[HSE] La2PdCu (space group Fm-3m): enthalpy of formation = -0.52 eV/atom
[N12-SX] SrLiN (space group P4₂/mmc): computed minimum direct band gap = 1.670 eV
[r²SCAN] ordered AlP₀.₆Sb₀.₄ (space group Imm2): mass per unit volume = 3.298 g/cm^3, average nearest-neighbour interatomic distance = 2.426 angstrom, cell parameter a = 4.062 angstrom, cell parameter along the b axis = 20.44 angstrom, lattice constant c = 5.715 angstrom, mean Al-site bond distance (CN = 4) = 2.495 angstrom
[HSE] Ga₂Al₂SbAs₃ (space group Pmm2), -0.75% equibiaxial strain in (001): computed bandgap = 1.20 eV
[HSE06+D3] Sc₂Mg₂S₂Se₃ (space group P3̄m1), using the Mg₂Ga₂S₂Se₃ cell parameters: frequency of the lowest Γ-point optical mode (negative values denote imaginary frequencies) = -45.13 cm^-1
[DFT-LDA] InY₂CaC (space group P4/mmm): volume per atom = 22.8 Å^3/atom
[GGA-PBEsol] A15 PdV₃ (space group Pm3̄n): bulk modulus B = 216 GPa
[GGA-PBEsol] TiK₂H₆ (space group P6̄2m): volume per atom = 11.1 Å^3/atom